First-principles data

With OFR2, we obtain for Ba2ErPO6 [Fm-3m] an atomic volume of 12.7 Å³/atom.
Calculations on Ga4AlP5 [I-4] with GFN1-xTB (tight binding) yield an atomic volume of 22.3 Å³/atom.
Calculations on Al5P3BiSb [R3m] with HSE yield an atomic volume of 24.2 Å³/atom.
With r²SCAN, we obtain for CaBe5As4 [P-3m1] an atomic volume of 15.7 Å³/atom.